Compound  Case  Functional  Result
isolated neutral Ar–Pb diatomic system  lowest-energy state found, separate α and β spatial orbitals  scalar-relativistic r2SCAN  expectation value of the total spin-squared operator S² at r = 0.7 Å 2.01; expectation value of the total spin-squared operator S² at r = 0.8 Å 2.01; expectation value of the total spin-squared operator S² at r = 0.9 Å 2.01; expectation value of the total spin-squared operator S² at r = 1 Å 2.01; expectation value of the total spin-squared operator S² at r = 1.1 Å 2.01; expectation value of the total spin-squared operator S² at r = 1.2 Å 2.01
isolated neutral S–Cu diatomic system  lowest-energy state found, separate α and β spatial orbitals  scalar-relativistic r2SCAN  expectation value of the total spin-squared operator S² at r = 1.8 Å 0.76
isolated neutral Si–Mn diatomic system  lowest-energy state found, separate α and β spatial orbitals  scalar-relativistic r2SCAN  expectation value of the total spin-squared operator S² at r = 1.6 Å 4.02; expectation value of the total spin-squared operator S² at r = 1.8 Å 4.47; expectation value of the total spin-squared operator S² at r = 2 Å 4.97
isolated neutral Mg–Br diatomic system  lowest-energy state found, separate α and β spatial orbitals  scalar-relativistic r2SCAN  expectation value of the total spin-squared operator S² at r = 0.5 Å 0.75; expectation value of the total spin-squared operator S² at r = 0.7 Å 0.76; expectation value of the total spin-squared operator S² at r = 0.8 Å 0.76; expectation value of the total spin-squared operator S² at r = 0.9 Å 0.76; expectation value of the total spin-squared operator S² at r = 1 Å 0.76; expectation value of the total spin-squared operator S² at r = 1.1 Å 0.75
isolated neutral S–Ga diatomic system  lowest-energy state found, separate α and β spatial orbitals  scalar-relativistic r2SCAN  expectation value of the total spin-squared operator S² at r = 1.1 Å 0.75; expectation value of the total spin-squared operator S² at r = 1.2 Å 0.75; expectation value of the total spin-squared operator S² at r = 1.3 Å 0.75; expectation value of the total spin-squared operator S² at r = 1.4 Å 0.75; expectation value of the total spin-squared operator S² at r = 1.5 Å 0.75; expectation value of the total spin-squared operator S² at r = 1.6 Å 0.76
an isolated pair of neutral N and Cs atoms  lowest electronic state found, spin-unrestricted  scalar-relativistic r2SCAN  expectation value of the total spin-squared operator S² at r = 1.1 Å 0.00; expectation value of the total spin-squared operator S² at r = 1.2 Å 0.00; expectation value of the total spin-squared operator S² at r = 1.3 Å 0.00; expectation value of the total spin-squared operator S² at r = 1.4 Å 0.00; expectation value of the total spin-squared operator S² at r = 1.5 Å 0.00; expectation value of the total spin-squared operator S² at r = 1.6 Å 0.00
isolated neutral Ar–Br diatomic system  lowest-energy state found, separate α and β spatial orbitals  scalar-relativistic r2SCAN  expectation value of the total spin-squared operator S² at r = 0.2 Å 0.75; expectation value of the total spin-squared operator S² at r = 0.25 Å 0.75; expectation value of the total spin-squared operator S² at r = 0.3 Å 0.75; expectation value of the total spin-squared operator S² at r = 0.35 Å 0.75; expectation value of the total spin-squared operator S² at r = 0.4 Å 0.75; expectation value of the total spin-squared operator S² at r = 0.45 Å 0.75
isolated neutral H–Xe diatomic system  lowest-energy state found, separate α and β spatial orbitals  scalar-relativistic r2SCAN  expectation value of the total spin-squared operator S² at r = 1.2 Å 0.75; expectation value of the total spin-squared operator S² at r = 1.3 Å 0.75; expectation value of the total spin-squared operator S² at r = 1.4 Å 0.75; expectation value of the total spin-squared operator S² at r = 1.5 Å 0.75; expectation value of the total spin-squared operator S² at r = 1.6 Å 0.75; expectation value of the total spin-squared operator S² at r = 1.8 Å 0.76
an isolated pair of neutral O and Hf atoms  lowest electronic state found, spin-unrestricted  scalar-relativistic r2SCAN  expectation value of the total spin-squared operator S² at r = 0.5 Å 2.00; expectation value of the total spin-squared operator S² at r = 0.6 Å 1.01; expectation value of the total spin-squared operator S² at r = 0.7 Å 1.01; expectation value of the total spin-squared operator S² at r = 0.8 Å 1.01; expectation value of the total spin-squared operator S² at r = 0.9 Å 2.00; expectation value of the total spin-squared operator S² at r = 1 Å 2.00
isolated neutral Sb–Hf diatomic system  lowest-energy state found, separate α and β spatial orbitals  scalar-relativistic r2SCAN  expectation value of the total spin-squared operator S² at r = 0.4 Å 0.75; expectation value of the total spin-squared operator S² at r = 0.45 Å 0.75; expectation value of the total spin-squared operator S² at r = 0.5 Å 0.76; expectation value of the total spin-squared operator S² at r = 0.6 Å 0.76; expectation value of the total spin-squared operator S² at r = 0.7 Å 0.76; expectation value of the total spin-squared operator S² at r = 0.8 Å 0.76
isolated neutral Cu–Xe diatomic system  lowest-energy state found, separate α and β spatial orbitals  scalar-relativistic r2SCAN  expectation value of the total spin-squared operator S² at r = 0.3 Å 0.76; expectation value of the total spin-squared operator S² at r = 0.35 Å 0.75; expectation value of the total spin-squared operator S² at r = 0.4 Å 0.75; expectation value of the total spin-squared operator S² at r = 0.45 Å 3.76; expectation value of the total spin-squared operator S² at r = 0.5 Å 3.75; expectation value of the total spin-squared operator S² at r = 0.6 Å 0.75
isolated neutral Na–Mg diatomic system  lowest-energy state found, separate α and β spatial orbitals  scalar-relativistic r2SCAN  expectation value of the total spin-squared operator S² at r = 1.4 Å 0.78; expectation value of the total spin-squared operator S² at r = 1.5 Å 0.78; expectation value of the total spin-squared operator S² at r = 1.6 Å 0.78; expectation value of the total spin-squared operator S² at r = 1.8 Å 0.77; expectation value of the total spin-squared operator S² at r = 2 Å 0.77; expectation value of the total spin-squared operator S² at r = 2.2 Å 0.77